When Cl7Rb3V2 in No. 65 is calculated with r2SCAN+rVV10, the net magnetic moment is 0.0 μB/atom.
We ran r²SCAN on CoNa2O4V in No. 7 and found that its net magnetic moment is 0.2 μB/atom.
When As4CsFO6 in No. 1 is calculated with rev-vdW-DF2, the net magnetic moment is 0.0 μB/atom.
We ran r²SCAN on Nb2Ru3Si2 in No. 160 and found that its net magnetic moment is 0.0 μB/atom.